Calculated properties

[DFT (r2SCAN)] reduced-density amorphous InGaZnO4 (ρ = 5.24 g cm⁻³), O atom (bonded to 2 Ga and 1 Zn; 2.56 Å from the defect) at an O vacancy holding one H (charge -1; as H on metal; the missing O was bonded to 1 Ga and 2 Zn; nearest metals Zn at 1.3 Å, Zn at 1.6 Å, Ga at 1.7 Å, In at 3.1 Å and Zn at 3.5 Å) (remark: such values missed their lab check; a learned potential made the glass; metals trap two of the electrons, and in HSE06 such forms are almost never as stable as charge +1): ¹⁷O quadrupolar coupling constant C_Q = 5.39 MHz, ηQ = 0.58